Computed values

[G0W0@ωB97X-D3(BJ)//ωB97X-D3(BJ)] gaseous SF5, name: sulfur pentafluoride (remark: not checked against measurements): binding energy of occupied level 7 counted down from the HOMO, degenerate levels counted once = 18.7 eV, binding energy of occupied level 8 counted down from the HOMO, degenerate levels counted once = 18.9 eV, binding energy of occupied level 9 counted down from the HOMO, degenerate levels counted once = 21.0 eV, binding energy of occupied level 10 counted down from the HOMO, degenerate levels counted once = 21.6 eV, binding energy of occupied level 11 counted down from the HOMO, degenerate levels counted once = 26.1 eV, binding energy of occupied level 12 counted down from the HOMO, degenerate levels counted once = 37.9 eV
[G0W0@ωB97X-D3(BJ)//ωB97X-D3(BJ)] gaseous W(CO)3(PH3), name: tricarbonyl(phosphine)tungsten (remark: not checked against measurements): binding energy of occupied level 7 counted down from the HOMO, degenerate levels counted once = 14.3 eV, binding energy of occupied level 8 counted down from the HOMO, degenerate levels counted once = 14.6 eV, binding energy of occupied level 9 counted down from the HOMO, degenerate levels counted once = 14.7 eV, binding energy of occupied level 10 counted down from the HOMO, degenerate levels counted once = 15.0 eV, binding energy of occupied level 11 counted down from the HOMO, degenerate levels counted once = 15.0 eV, binding energy of occupied level 12 counted down from the HOMO, degenerate levels counted once = 17.6 eV
[G0W0@ωB97X-D3(BJ)//ωB97X-D3(BJ)] gaseous Mo(NtBu)(OH), name: (tert-butylimido)(hydroxo)molybdenum (remark: not checked against measurements): binding energy of occupied level 7 counted down from the HOMO, degenerate levels counted once = 12.2 eV, binding energy of occupied level 8 counted down from the HOMO, degenerate levels counted once = 12.2 eV, binding energy of occupied level 9 counted down from the HOMO, degenerate levels counted once = 12.2 eV, binding energy of occupied level 10 counted down from the HOMO, degenerate levels counted once = 13.1 eV, binding energy of occupied level 11 counted down from the HOMO, degenerate levels counted once = 13.9 eV, binding energy of occupied level 12 counted down from the HOMO, degenerate levels counted once = 15.1 eV
[G0W0@ωB97X-D3(BJ)//ωB97X-D3(BJ)] gaseous ZrF4(SMe2), name: (dimethyl sulfide)tetrafluorozirconium (remark: not checked against measurements): binding energy of occupied level 7 counted down from the HOMO, degenerate levels counted once = 15.1 eV, binding energy of occupied level 8 counted down from the HOMO, degenerate levels counted once = 15.2 eV, binding energy of occupied level 9 counted down from the HOMO, degenerate levels counted once = 15.7 eV, binding energy of occupied level 10 counted down from the HOMO, degenerate levels counted once = 15.7 eV, binding energy of occupied level 11 counted down from the HOMO, degenerate levels counted once = 15.9 eV, binding energy of occupied level 12 counted down from the HOMO, degenerate levels counted once = 16.4 eV
[G0W0@ωB97X-D3(BJ)//ωB97X-D3(BJ)] gaseous SMe, name: methanethiyl radical (remark: not checked against measurements): binding energy of occupied level 7 counted down from the HOMO, degenerate levels counted once = 15.5 eV, binding energy of occupied level 8 counted down from the HOMO, degenerate levels counted once = 19.9 eV, binding energy of occupied level 9 counted down from the HOMO, degenerate levels counted once = 20.7 eV, binding energy of occupied level 10 counted down from the HOMO, degenerate levels counted once = 24.5 eV, binding energy of occupied level 11 counted down from the HOMO, degenerate levels counted once = 24.9 eV
[G0W0@ωB97X-D3(BJ)//ωB97X-D3(BJ)] gaseous n-Si4H10, name: tetrasilane: binding energy of occupied level 7 counted down from the HOMO, degenerate levels counted once = 16.1 eV, binding energy of occupied level 8 counted down from the HOMO, degenerate levels counted once = 17.3 eV, binding energy of occupied level 9 counted down from the HOMO, degenerate levels counted once = 18.2 eV, binding energy of occupied level 10 counted down from the HOMO, degenerate levels counted once = 19.1 eV
[G0W0@ωB97X-D3(BJ)//ωB97X-D3(BJ)] gaseous RhO2, name: rhodium dioxide (remark: not checked against measurements): binding energy of occupied level 7 counted down from the HOMO, degenerate levels counted once = 13.3 eV, binding energy of occupied level 8 counted down from the HOMO, degenerate levels counted once = 15.5 eV, binding energy of occupied level 9 counted down from the HOMO, degenerate levels counted once = 15.6 eV, binding energy of occupied level 10 counted down from the HOMO, degenerate levels counted once = 15.8 eV, binding energy of occupied level 11 counted down from the HOMO, degenerate levels counted once = 16.1 eV, binding energy of occupied level 12 counted down from the HOMO, degenerate levels counted once = 16.8 eV
[G0W0@ωB97X-D3(BJ)//ωB97X-D3(BJ)] gaseous Sb(CF3)2, name: bis(trifluoromethyl)antimony (remark: not checked against measurements): binding energy of occupied level 7 counted down from the HOMO, degenerate levels counted once = 16.3 eV, binding energy of occupied level 8 counted down from the HOMO, degenerate levels counted once = 16.9 eV, binding energy of occupied level 9 counted down from the HOMO, degenerate levels counted once = 16.9 eV, binding energy of occupied level 10 counted down from the HOMO, degenerate levels counted once = 19.3 eV, binding energy of occupied level 11 counted down from the HOMO, degenerate levels counted once = 20.2 eV, binding energy of occupied level 12 counted down from the HOMO, degenerate levels counted once = 20.8 eV
[G0W0@ωB97X-D3(BJ)//ωB97X-D3(BJ)] gaseous TiCl2(NMe2)2, name: dichlorobis(dimethylamido)titanium (remark: not checked against measurements): binding energy of occupied level 7 counted down from the HOMO, degenerate levels counted once = 12.3 eV, binding energy of occupied level 8 counted down from the HOMO, degenerate levels counted once = 12.3 eV, binding energy of occupied level 9 counted down from the HOMO, degenerate levels counted once = 13.7 eV, binding energy of occupied level 10 counted down from the HOMO, degenerate levels counted once = 14.4 eV, binding energy of occupied level 11 counted down from the HOMO, degenerate levels counted once = 15.6 eV, binding energy of occupied level 12 counted down from the HOMO, degenerate levels counted once = 15.9 eV
[G0W0@ωB97X-D3(BJ)//ωB97X-D3(BJ)] gaseous GeCl4(NH3), name: amminetetrachlorogermanium: binding energy of occupied level 7 counted down from the HOMO, degenerate levels counted once = 14.9 eV, binding energy of occupied level 8 counted down from the HOMO, degenerate levels counted once = 18.2 eV, binding energy of occupied level 9 counted down from the HOMO, degenerate levels counted once = 18.7 eV
[G0W0@ωB97X-D3(BJ)//ωB97X-D3(BJ)] gaseous ZrCpBr3, name: tribromo(cyclopentadienyl)zirconium (remark: not checked against measurements): binding energy of occupied level 7 counted down from the HOMO, degenerate levels counted once = 11.8 eV, binding energy of occupied level 8 counted down from the HOMO, degenerate levels counted once = 14.2 eV, binding energy of occupied level 9 counted down from the HOMO, degenerate levels counted once = 14.4 eV, binding energy of occupied level 10 counted down from the HOMO, degenerate levels counted once = 14.8 eV, binding energy of occupied level 11 counted down from the HOMO, degenerate levels counted once = 18.5 eV, binding energy of occupied level 12 counted down from the HOMO, degenerate levels counted once = 19.0 eV
[G0W0@ωB97X-D3(BJ)//ωB97X-D3(BJ)] gaseous SiBrI2, name: bromodiiodosilyl radical (remark: not checked against measurements): binding energy of occupied level 7 counted down from the HOMO, degenerate levels counted once = 11.1 eV, binding energy of occupied level 8 counted down from the HOMO, degenerate levels counted once = 11.8 eV, binding energy of occupied level 9 counted down from the HOMO, degenerate levels counted once = 12.2 eV, binding energy of occupied level 10 counted down from the HOMO, degenerate levels counted once = 12.7 eV, binding energy of occupied level 11 counted down from the HOMO, degenerate levels counted once = 12.8 eV, binding energy of occupied level 12 counted down from the HOMO, degenerate levels counted once = 13.1 eV
[G0W0@ωB97X-D3(BJ)//ωB97X-D3(BJ)] gaseous WH2Cl3, name: trichlorodihydridotungsten (remark: not checked against measurements; a structure keeps a stray imaginary mode): binding energy of occupied level 7 counted down from the HOMO, degenerate levels counted once = 13.6 eV, binding energy of occupied level 8 counted down from the HOMO, degenerate levels counted once = 14.0 eV, binding energy of occupied level 9 counted down from the HOMO, degenerate levels counted once = 14.3 eV, binding energy of occupied level 10 counted down from the HOMO, degenerate levels counted once = 14.9 eV, binding energy of occupied level 11 counted down from the HOMO, degenerate levels counted once = 25.1 eV, binding energy of occupied level 12 counted down from the HOMO, degenerate levels counted once = 25.6 eV
[G0W0@ωB97X-D3(BJ)//ωB97X-D3(BJ)] gaseous WO2F2, name: difluorodioxotungsten (remark: not checked against measurements): binding energy of occupied level 7 counted down from the HOMO, degenerate levels counted once = 17.1 eV, binding energy of occupied level 8 counted down from the HOMO, degenerate levels counted once = 17.9 eV, binding energy of occupied level 9 counted down from the HOMO, degenerate levels counted once = 29.6 eV, binding energy of occupied level 10 counted down from the HOMO, degenerate levels counted once = 37.7 eV
[G0W0@ωB97X-D3(BJ)//ωB97X-D3(BJ)] gaseous NbF2Cl2, name: dichlorodifluoroniobium (remark: not checked against measurements): binding energy of occupied level 7 counted down from the HOMO, degenerate levels counted once = 13.6 eV, binding energy of occupied level 8 counted down from the HOMO, degenerate levels counted once = 13.9 eV, binding energy of occupied level 9 counted down from the HOMO, degenerate levels counted once = 15.8 eV, binding energy of occupied level 10 counted down from the HOMO, degenerate levels counted once = 16.3 eV, binding energy of occupied level 11 counted down from the HOMO, degenerate levels counted once = 16.7 eV, binding energy of occupied level 12 counted down from the HOMO, degenerate levels counted once = 17.2 eV
[G0W0@ωB97X-D3(BJ)//ωB97X-D3(BJ)] gaseous SiMe(CF3), name: methyl(trifluoromethyl)silicon: binding energy of occupied level 7 counted down from the HOMO, degenerate levels counted once = 15.6 eV, binding energy of occupied level 8 counted down from the HOMO, degenerate levels counted once = 16.5 eV, binding energy of occupied level 9 counted down from the HOMO, degenerate levels counted once = 19.6 eV, binding energy of occupied level 10 counted down from the HOMO, degenerate levels counted once = 19.6 eV
[G0W0@ωB97X-D3(BJ)//ωB97X-D3(BJ)] gaseous Hf(NH2)(NMe2)2, name: amidobis(dimethylamido)hafnium (remark: not checked against measurements): binding energy of occupied level 7 counted down from the HOMO, degenerate levels counted once = 12.7 eV, binding energy of occupied level 8 counted down from the HOMO, degenerate levels counted once = 12.9 eV, binding energy of occupied level 9 counted down from the HOMO, degenerate levels counted once = 13.2 eV, binding energy of occupied level 10 counted down from the HOMO, degenerate levels counted once = 13.8 eV, binding energy of occupied level 11 counted down from the HOMO, degenerate levels counted once = 15.0 eV, binding energy of occupied level 12 counted down from the HOMO, degenerate levels counted once = 15.3 eV
[G0W0@ωB97X-D3(BJ)//ωB97X-D3(BJ)] gaseous GePhCl3, name: trichloro(phenyl)germane: binding energy of occupied level 7 counted down from the HOMO, degenerate levels counted once = 12.9 eV, binding energy of occupied level 8 counted down from the HOMO, degenerate levels counted once = 13.3 eV, binding energy of occupied level 9 counted down from the HOMO, degenerate levels counted once = 14.0 eV, binding energy of occupied level 10 counted down from the HOMO, degenerate levels counted once = 14.5 eV, binding energy of occupied level 11 counted down from the HOMO, degenerate levels counted once = 15.1 eV, binding energy of occupied level 12 counted down from the HOMO, degenerate levels counted once = 15.7 eV
[G0W0@ωB97X-D3(BJ)//ωB97X-D3(BJ)] gaseous ZrH2Cl2, name: dichlorodihydridozirconium (remark: not checked against measurements): binding energy of occupied level 7 counted down from the HOMO, degenerate levels counted once = 13.7 eV, binding energy of occupied level 8 counted down from the HOMO, degenerate levels counted once = 24.8 eV, binding energy of occupied level 9 counted down from the HOMO, degenerate levels counted once = 38.5 eV
[G0W0@ωB97X-D3(BJ)//ωB97X-D3(BJ)] gaseous InMe(tBu), name: (tert-butyl)(methyl)indium (remark: not checked against measurements): binding energy of occupied level 7 counted down from the HOMO, degenerate levels counted once = 13.1 eV, binding energy of occupied level 8 counted down from the HOMO, degenerate levels counted once = 13.5 eV, binding energy of occupied level 9 counted down from the HOMO, degenerate levels counted once = 13.7 eV, binding energy of occupied level 10 counted down from the HOMO, degenerate levels counted once = 14.9 eV, binding energy of occupied level 11 counted down from the HOMO, degenerate levels counted once = 15.4 eV, binding energy of occupied level 12 counted down from the HOMO, degenerate levels counted once = 17.7 eV
[G0W0@ωB97X-D3(BJ)//ωB97X-D3(BJ)] gaseous PCl2(NEt2), name: dichloro(diethylamino)phosphine: binding energy of occupied level 7 counted down from the HOMO, degenerate levels counted once = 13.0 eV, binding energy of occupied level 8 counted down from the HOMO, degenerate levels counted once = 13.0 eV, binding energy of occupied level 9 counted down from the HOMO, degenerate levels counted once = 13.6 eV, binding energy of occupied level 10 counted down from the HOMO, degenerate levels counted once = 14.1 eV, binding energy of occupied level 11 counted down from the HOMO, degenerate levels counted once = 14.1 eV, binding energy of occupied level 12 counted down from the HOMO, degenerate levels counted once = 15.1 eV
[G0W0@ωB97X-D3(BJ)//ωB97X-D3(BJ)] gaseous GeF2Cl2, name: dichlorodifluorogermane: binding energy of occupied level 7 counted down from the HOMO, degenerate levels counted once = 16.8 eV, binding energy of occupied level 8 counted down from the HOMO, degenerate levels counted once = 17.3 eV, binding energy of occupied level 9 counted down from the HOMO, degenerate levels counted once = 20.0 eV
[G0W0@ωB97X-D3(BJ)//ωB97X-D3(BJ)] gaseous GeMe3(NEt2), name: (diethylamino)trimethylgermane: binding energy of occupied level 7 counted down from the HOMO, degenerate levels counted once = 13.7 eV, binding energy of occupied level 8 counted down from the HOMO, degenerate levels counted once = 13.9 eV, binding energy of occupied level 9 counted down from the HOMO, degenerate levels counted once = 14.3 eV, binding energy of occupied level 10 counted down from the HOMO, degenerate levels counted once = 14.7 eV, binding energy of occupied level 11 counted down from the HOMO, degenerate levels counted once = 15.5 eV, binding energy of occupied level 12 counted down from the HOMO, degenerate levels counted once = 15.8 eV
[G0W0@ωB97X-D3(BJ)//ωB97X-D3(BJ)] gaseous Sn(tBu), name: (tert-butyl)tin (remark: not checked against measurements): binding energy of occupied level 7 counted down from the HOMO, degenerate levels counted once = 13.2 eV, binding energy of occupied level 8 counted down from the HOMO, degenerate levels counted once = 13.7 eV, binding energy of occupied level 9 counted down from the HOMO, degenerate levels counted once = 15.0 eV, binding energy of occupied level 10 counted down from the HOMO, degenerate levels counted once = 15.8 eV, binding energy of occupied level 11 counted down from the HOMO, degenerate levels counted once = 18.0 eV, binding energy of occupied level 12 counted down from the HOMO, degenerate levels counted once = 22.2 eV
[G0W0@ωB97X-D3(BJ)//ωB97X-D3(BJ)] gaseous Ge(OH)2, name: dihydroxogermanium: binding energy of occupied level 7 counted down from the HOMO, degenerate levels counted once = 18.5 eV